Calculated properties

compound	space group	system	functional	remark	result
monoclinic HfO2	P21/c	C on O's site next to F on O's site, charge 0, spin 1/2, on the O site with 4 Hf at a mean 2.20 Å and the O site with 3 Hf at a mean 2.08 Å, about C1 symmetry, nucleus: O with 3 Hf at 2.04 to 2.16 Å, 2.99 Å from the atom with the most spin	DD-PBE0 on HSE06 geometries	this charge is never the stable one	¹⁷O A<sub>iso</sub> -5.35 MHz; ¹⁷O dipolar hyperfine coupling T (A∥ = a<sub>iso</sub> + 2T) -3.56 MHz; quadrupolar coupling constant χ of oxygen-17 -0.69 MHz; spin-up minus spin-down electron count in the atom's Voronoi cell 0.024 electrons
alpha-quartz SiO<sub>2</sub>	P3<sub>2</sub>21, trigonal	substitutional Ir on the Si site (Ir<sub>Si</sub>), charge +2, spin 1/2, about C2 symmetry, nucleus: O with 1 Si at 1.74 Å and 1 Ir at 1.80 Å, 1.8 Å from the atom with the most spin, mean of 2 alike	HSE	-	¹⁷O A<sub>iso</sub> -11.7 MHz; ¹⁷O dipolar hyperfine coupling T (A∥ = a<sub>iso</sub> + 2T) -27.0 MHz; quadrupolar coupling constant χ of oxygen-17 -9.01 MHz; asymmetry of the EFG tensor 0.03; spin-up minus spin-down electron count in the atom's Voronoi cell 0.126 electrons; atomic s spin population ρ<sub>s</sub> (PAW sphere) 0.002 electrons